First-principles data

Task: estimate the DFT (r2SCAN) result for the (11-20) surface of Sc3Ru3RhSn (space group R-3m).
Answer: γ_surf 2.00 J m⁻²

Q: What does DFT (r2SCAN) give for the Cs3Bi2V3O12 (110) surface (space group #15) (remark: perhaps lowered by a distortion)?
A: The γ_surf is 0.43 J m⁻².

Q: What does DFT (r2SCAN) give for the ZrBeSi (10-12) surface (space group #194)?
A: The γ_surf is 2.07 J m⁻².

Q: What does DFT (r2SCAN) give for the BiSnTe4 (01-14) surface (space group #164)?
A: The γ_surf is 0.26 J m⁻².

Task: estimate the DFT (r2SCAN) result for the silicon carbide (0001) surface (space group #164).
Answer: γ_surf 3.37 J m⁻²
In the lab, SiC (hexagonal, P63mc) shows a mean surface energy of 3 J/m².

Task: estimate the DFT (r2SCAN) result for the Sc2SiBSe (11-24) surface (space group #187).
Answer: γ_surf 1.12 J m⁻²

Task: estimate the r2SCAN+rVV10 result for the nitrosonium hexafluorophosphate (011) surface (space group #1).
Answer: γ_surf 0.24 J m⁻²

Task: estimate the DFT (r2SCAN) result for the Y3CNS (01-13) surface (space group #156).
Answer: γ_surf 1.17 J m⁻²